Simulation summary

r²SCAN+U gives Ag2CoAlF7 (P-1) an elastic constant (C44) of 24.3 GPa, an elastic constant (C55) of 24.7 GPa, an elastic constant (C66) of 27.3 GPa, an elastic constant (C14) of -4.9 GPa, an elastic constant (C15) of 2.1 GPa and an elastic constant (C16) of -4.2 GPa.

r²SCAN+rVV10 gives TlNpCl5 (C2/c) a hole mass (along a) of 4.2 m_e, a hole mass (along b) of 7.1 m_e and a hole mass (normal to the ab plane) of 9.8 m_e.

r²SCAN predicts that TlSnF$_{7}$ (No. 14) has a hole mass (at 12° from c) of 41 m_e and a hole mass (along b) of 44 m_e.

r²SCAN gives CaY$_{2}$As$_{2}$ (No. 127) a colour CIELAB (L*) of 68, a colour CIELAB (a*) of -2, a colour CIELAB (b*) of 8 and a colour CIELAB (C*) of 8.